Calculated properties

1. wurtzite GaN, Fe–N complex (Fe_Ga–N_i), net spin 4 μB at charge 0 and 3 μB at charge -1: HISS (remark: such values missed their lab check) E_em for electron capture at q = 0 (vertical, if radiative) 0.78 eV, vertical electron photoionization energy of the defect in charge state -1 1.82 eV, vertical emission energy for radiative hole capture at charge state -1 2.24 eV, E_opt (vertical), hole photoionization to the valence band from charge 0 3.28 eV
2. bare Au(111), ordered monolayer of the carboxylic acid C12H24O3 (R-COOH → RCOO* + ½ H2, R = 11-hydroxyundecyl), 5.49 molecules per nm², 2 per cell: rev-vdW-DF2 (remark: without the herringbone reconstruction) no. of gauche bonds in tails 0 per cell, average number of molecule–surface bonds 2 per molecule, mean bond length between adsorbate O and surface Au 2.23 Å
3. S migration toward the interior of RhAl at its Al/Rh-terminated (110) facet, 1.3 S atoms/nm², from its most stable site on the surface to that 2.15 to 4.3 Å deep: rev-vdW-DF2 + harmonic transition-state theory (remark: not checked against measurements; the saddle leads to a state with a displaced host atom) log₁₀ rate constant (s⁻¹) at 200 °C -53.7, log₁₀ rate constant (s⁻¹) at 300 °C -42.1, log₁₀ rate constant (s⁻¹) at 400 °C -34.0
4. initially bare monoclinic HfO2(-111), then modified (O replaced by 2 Br: 3.1 per nm²), recoil ejection of Hf from the surface, kick along the outward normal to the Hf atom, which has 5 Hf-O and 2 Hf-Br bonds to the surface and lies 2.43 Å below the highest atom, 1.31 nm² cell at 0 K: r2SCAN molecular dynamics (remark: not checked against measurements; may be off, as the trajectory didn't conserve energy well; it passes close to another atom; from the kinematics of one elastic head-on hit from behind, so not a sputtering threshold) lowest helium ion kinetic energy that can impart the threshold recoil 203 eV, lowest neon ion kinetic energy that can impart the threshold recoil 47.8 eV, lowest argon ion kinetic energy that can impart the threshold recoil 29.2 eV, lowest krypton ion kinetic energy that can impart the threshold recoil 20.1 eV, lowest xenon ion kinetic energy that can impart the threshold recoil 17.9 eV, knock-on threshold (incident electron energy) 797 keV
5. Hf0.5Zr0.5O2/SiO2 on Si(001), Hf atom (bonded to 5 O at 1.98 to 2.48 Å; 1.9 Å from the defect's centre; 0.8 Å into the amorphous SiO2 from the SiO2/Hf0.5Zr0.5O2 interface nearest the channel's lower face) at an O vacancy (charge 0; 0.1 Å into the amorphous SiO2 from the SiO2/Hf0.5Zr0.5O2 interface nearest the channel's lower face) in a stack: r2SCAN ΔSCF on HSE06 geometries (remark: atoms' shifts narrowly missed their lab check; one small model of the interface; a final state kept from drawing electrons into an empty level; the frozen core made Hf's shifts 21% too large in test molecules; includes this model's interface dipole) Hf 4f core-level shift with respect to the mean binding energy in the interior of a-Hf0.5Zr0.5O2 without the defect -0.57 eV
6. IrSi [Pnma], W atom occupying an Ir lattice site (W_Ir), rich limits set by the pure elements or spontaneous vacancies, ignoring other compounds: DFT-r2SCAN (remark: not checked against measurements) heat of solution of bulk tungsten at the Ir-rich limit 1.85 eV, heat of solution of bulk tungsten at the Si-rich limit 0.39 eV
7. wurtzite AlN, Ga–N complex (Ga_Al–N_i), charge +2, spin 1/2, about C1 symmetry, nucleus: N with 4 Al at 1.85 to 1.91 Å, 2.85 Å from the atom with the most spin: DFT-HSE06 ¹⁴N isotropic hyperfine coupling constant 4.31 MHz, dipolar hyperfine coupling T of ¹⁴N (A∥ = A_iso + 2T) 1.45 MHz, ¹⁴N nuclear quadrupole coupling constant 0.32 MHz, η_Q 0.38, atomic spin population (Voronoi partitioning) 0.024 electrons, PAW-sphere s spin population of the atom 0.002 electrons
8. SnF4(001), ligand transfer F* + Hacac → acac* + HF, which hands acac to a top Sn atom (originally bonded to 6 F), 1.65 nm² cell: r2SCAN+rVV10 zero-point energy change upon adsorption prior to reaction 0.04 eV, reaction ZPE change, ΔZPE_rxn (separated products minus separated reactants) -0.09 eV
9. alpha-quartz SiO2 [P3221], Al on Si's site next to Zr on Si's site, charge 0, spin 1/2, about C1 symmetry, nucleus: Si with 4 O at 1.60 to 1.62 Å, 5.45 Å from the atom with the most spin: DFT-HSE06 (remark: HSE06, which gave the structure, may spread the hole too far) atomic spin population (Voronoi partitioning) 0.000 electrons
10. GeS2 (amorphous), reaction Ge-S + HBr → Ge-Br + H-S of one molecule with one Ge-S bond, at one 2.35 Å bond picked for a low transition state, with the attacked Ge bonded to 2 S, and the leaving S to 2 Ge at an angle of 83° to the bond, before the molecule comes: r2SCAN+rVV10 (remark: a learned potential made the glass) net Bader charge of the germanium atom under attack 0.88 e, Bader charge on the leaving S atom -0.76 e
11. Si at the Σ13 (510)[001] symmetric tilt grain boundary in fcc Cu, one solute atom per 0.98 nm²: DFT-r2SCAN (remark: this method missed its lab check) minimum segregation energy over all sites, relative to a substitutional site in bulk Cu (negative if bound) -0.34 eV
12. a-HfO2/a-In3GaZn2O8 stack, O atom (bonded to 2 Hf at 1.94 to 1.97 Å with an angle of 118°; 2.9 Å from the defect's centre; 6.2 Å into the amorphous HfO2 from the interface) at an O vacancy (charge 0; 5.5 Å into the amorphous HfO2 from the interface) in a stack: HSE06 ΔSCF (remark: atoms' shifts narrowly missed their lab check; one small model of the interface) O 1s core-level shift relative to the same atom in the defect-free structure -0.01 eV
13. diamond-cubic Ge [Fd-3m], N–Si complex (N_Ge–Si_Ge), at the measured lattice, charge -1, Cs symmetry: DFT-HSE06 N–Si bond length at the defect (64-site supercell, single k-point) 1.772 Å
14. the reaction HCOOH* → HCOO* + H* on Rh(111) precovered with 3.0 PF3 per nm², 1.01 nm² cell: r2SCAN+rVV10//rev-vdW-DF2 (remark: not checked against measurements; the slab's lower magnetic state isn't used) Δ_rE for separately adsorbed species -0.76 eV
15. AlAs [F-43m], in uniaxial strain normal to (100), lateral lattice held: DFT-PBEsol true axial stress σ_t under 36% tensile strain 22.1 GPa, true axial stress σ_t under 39% tensile strain 22.0 GPa, true axial stress σ_t under 42% tensile strain 21.7 GPa, true axial stress σ_t under 45% tensile strain 21.1 GPa
16. diamond cubic Si [Fd-3m], Au–Na complex (Au_Si–Na_i), charge +1, spin 1/2, about Cs symmetry, nucleus: Si with 3 Si at 2.28 to 2.47 Å, 1 Au at 2.49 Å and 1 Na at 2.57 Å, 3.84 Å from the atom with the most spin: PBEsol on HSE06 geometries (remark: the ground state is unsure; rough, as it's sensitive to the k-mesh; the isotropic part lacks core polarization) A_iso(²⁹Si) 6.30 MHz, axial spin-dipolar term b of the ²⁹Si A-tensor (A∥ = a_iso + 2b) 0.76 MHz
17. SiHCl3* dissociation to SiCl3* + H* on the (111) face of Si-terminated CoSi2 carrying 0.7 diisopropyl-diazabutadiene per nm², 1.49 nm² cell, iPr-dad: 1,4-diisopropyl-1,4-diazabutadiene: r2SCAN+rVV10//rev-vdW-DF2 (remark: the same calculation in rev-vdW-DF2 missed its lab check on clean surfaces' barriers; DFT didn't follow the whole path) forward barrier E_a,fwd, referenced to the adsorbed reactant 0.33 eV, E_a,app (from the gas-phase reactant) -0.18 eV
18. F absorbed interstitially just beneath the NiSi(010) surface with Ni/Si termination, axes b < a < c, the most weakly bound atom of an adsorbed layer of 10.4 F atoms/nm² (6 per cell), with the others left on the surface, most stable site 2.15 to 4.3 Å deep: r2SCAN+rVV10 on rescaled rev-vdW-DF2 geometries (remark: the same calculation in rev-vdW-DF2 missed its lab check on pure metals; a whole plane shifted sideways, so it may depend on the slab's size; metastable, as a structure with a displaced host atom lies lower; reference state: metastable, as a structure with a displaced host atom lies lower) ΔE relative to on-surface F 3.92 eV
19. 4H-SiC, Sc–vacancy complex (Sc_Si–V_C), on the hexagonal site of C and the quasi-cubic site of Si, net spin 1 μB at charge 0 and 0 μB at charge -1: DFT-HSE06 (remark: the spin is unsure) generalized coordinate change ΔQ, charge states 0/-1 1.17 amu^½ Å, largest atomic displacement between the 0 and -1 charge states 0.10 Å
20. amorphous Y2Si2O7, one H2O molecule: transition-state theory on PBE0-D3(BJ) on r2SCAN+rVV10 geometries (remark: not checked against measurements; a learned potential made the glass; for the intact gas, which may also react with the glass; uncertain by an order of magnitude or more; a real film may be far more permeable; in some cells the gas reacts beyond the saddle, or a lower path may be missing, or what the saddle joins is unconfirmed, or the barrier is only a lower bound for its path, or one of the path's saddles is unconfirmed, so the barrier may be too low, or the top is approximate, as no saddle converged) 5-cell median of log₁₀ permeability at 200 °C in the dilute limit, with permeability in mol·m/(m²·s·Pa) -29.3, 5-cell median of log₁₀ permeability at 400 °C in the dilute limit, with permeability in mol·m/(m²·s·Pa) -25.3, 5-cell median of log₁₀ permeability at 900 °C in the dilute limit, with permeability in mol·m/(m²·s·Pa) -21.2
21. ceria (CeO2) [Fm-3m], Be atom occupying a Ce lattice site (Be_Ce): DFT-HSE06 (remark: r2SCAN misplaces the host's 4f levels; a charge may not be stable; the host's gap may be too narrow) transition level (4+/3+) above E_v 1.05 eV, transition level (4+/3+) below E_c 2.57 eV, triple donor level (3+/2+) above E_v 1.27 eV, triple donor level (3+/2+) below E_c 2.36 eV
22. underdense amorphous InGaZnO4 of density 4.75 g/cm³, metal with a share of the trapped electrons at an O vacancy holding one H (charge -1; with two electrons trapped on metals): HSE06 on r2SCAN geometries (remark: such values missed their lab check, which had only other elements; a learned potential made the glass; most sites may ionize in a larger cell; some sites aren't minima in HSE06; some sites include a lasting rearrangement of the glass; most sites are probably less stable than at charge +1) mean magnitude of the ¹¹⁵In quadrupolar coupling constant C_Q over the 3 sites coordinated by 5 O 200 MHz
23. slab model of the orthorhombic Pca21 Hf0.5Zr0.5O2 (101) surface (free-standing, 8 cation layers), polar axis c, Hf and Zr in alternate planes, with 3 H2O taken up on each face and 1 × (H⁺ taken off on the positive face and H⁺ added on the negative face) per 37 Å² cell: PBEsol on r2SCAN+rVV10 geometries (remark: not checked against measurements; sensitive to the arrangement of H) E_vac at the face with positive polarisation charge referenced to E_vac at the face with negative polarisation charge -0.03 eV
24. gas-phase dissociative ionization e⁻ + SiCl2(NMe2)2 → SiCl2(NMe2) + NMe2⁺ (rearranged) + 2 e⁻: PBE0-D3(BJ)//ωB97X-D3(BJ) (remark: not checked against measurements) thermochemical reaction threshold ΔE(0 K) 9.85 eV
25. zinc-blende GaP, Ir atom occupying a Ga lattice site (Ir_Ga), net spin 1 μB at charge +1 and 0 μB at charge 0: DFT-HSE06 (remark: the spin is unsure) generalized coordinate change ΔQ, charge states +1/0 4.08 amu^½ Å, largest atomic displacement between the +1 and 0 charge states 0.18 Å
26. Si–N bond-breaking reaction between H3PO4 and SiF3-NHSi(OH)3 (silicon nitride in the cluster approximation) under aqueous conditions, 3 further explicit waters, etchant at 1 mol/L, associative path: B3LYP-D4/C-PCM (remark: this method missed its lab check; another path, with a much lower barrier, may be taken instead; ωB97M-V's Si-N barriers are far below those from measured etch rates) Gibbs free energy at 25 °C of the upper point relative to the lower point (points taken from the ωB97M-V barrier) 31.3 kJ mol⁻¹
27. gas-phase dissociative ionization e⁻ + Nb(NtBu)F → Nb(NtBu)⁺ + F + 2 e⁻: CCSD(T)//ωB97X-D3(BJ) (remark: not checked against measurements; some of this molecule's thresholds have a large triples correction) thermochemical reaction threshold ΔE(0 K) 12.49 eV
28. additional niobium atom in the amorphous Zr41Si11N48 matrix, relaxed from the largest voids, mean over sites: PBEsol on r2SCAN geometries (remark: the same calculation in r2SCAN missed its lab check; a learned potential made the glass; some hops end in hardly any well; the glass settled further at some sites; single hops understate the barrier to diffusion) lowest hopping barrier (single jump) 1.08 eV
29. cubic Sc2O3, Rh atom occupying a Sc lattice site (Rh_Sc), on the 8a site with 6 O neighbours at a mean 2.12 Å, with the pure elements as reservoirs: r2SCAN with HSE06 band edges (remark: not checked against measurements) formation energy (E_F = E_g/2) 7.64 eV, energetically most favorable charge state, Fermi level halfway between VBM and CBM 0.00 e
30. reaction SiH3N(CH3)2* → N(CH3)2* + SiH3* on Si-terminated TaSi2(10-12) precovered with 7.9 CH3 per nm², 1.53 nm² cell: harmonic transition-state theory on r2SCAN+rVV10//rev-vdW-DF2 (remark: the same calculation in rev-vdW-DF2 missed its lab check on clean surfaces' barriers; the layer has a lower arrangement that the search missed; the saddle has no imaginary mode on a rigid slab; the surface itself rearranges; the layer rearranges into a higher form than its reference, and a lower one may exist; may be too fast, as any rise to the separated fragments isn't counted) log10(s_r) at 300 °C, with s_r the reactive sticking coefficient without blocking by the layer -15.7
31. a Ga vacancy near the interface of SiO2 on the polar faces of Al0.25Ga0.75N, 0.8 Å into the Al0.25Ga0.75N from interface 1, the metal face, (0001), of Al0.25Ga0.75N against SiO2, at a site bonded to 3 N + 1 O: HISS (remark: one site in one model; includes a wider rearrangement of the stack; the same calculation in HSE06 missed its lab check) disproportionation energy U_eff for 2 D^q → D^(q+1) + D^(q−1), q = +1 0.53 eV
32. the aqueous cleavage of the Si-C bond of SiF3-CH2Si(OH)3 (a cluster model of SiC or SiCO) by HF2⁻, 3 further explicit waters, etchant at 1 mol/L, associative path: r2SCAN-D4/SMD//B3LYP-D4 (remark: this method missed its lab check) G(product complex) − G(separated reactants) at 25 °C -143.5 kJ mol⁻¹